First-principles data

Pd3Ta2Se8 [Pbam, #55] by r2SCAN+rVV10 → K0 35 GPa
LaNbSi3 [P63/mmc] by r2SCAN, from the optical spectrum → intraband plasma energy ħω_p 3.12 eV
ZnAg2SiS4 [I-4, #82] by r2SCAN+rVV10 → magnetization M 0.00 μB/atom
Sn2ZnAs2 [R-3m, #166] by r2SCAN+rVV10 → formation enthalpy -0.05 eV per atom